Simulation summary

orthorhombic CeVO4F (Pnma) by r2SCAN+U → ΔH_f -3.1 eV atom⁻¹
trigonal Co2Al2Ge (P-3m1) by r²SCAN → ΔH_f -0.3 eV atom⁻¹
orthorhombic Pd2Zn (Pnma) by r²SCAN → ΔH_f -0.5 eV atom⁻¹
Si2TeSe (Pm) by r2SCAN+rVV10 → ΔH_f 0.2 eV atom⁻¹
orthorhombic Li2HfO3 (Cmmm) by r²SCAN → ΔH_f -3.0 eV atom⁻¹; vs experiment: Li2HfO3 (monoclinic, C2/c): formation enthalpy -1774 kJ/mol (298 K)
orthorhombic Li4ZnGa (Cmcm) by r²SCAN → ΔH_f -0.2 eV atom⁻¹
monoclinic Y2ZrN3 (C2/m) by r²SCAN → ΔH_f -2.0 eV atom⁻¹
tetragonal Ag2CdSiTe4 (I-4) by HSE06+D3 → ΔH_f -0.2 eV atom⁻¹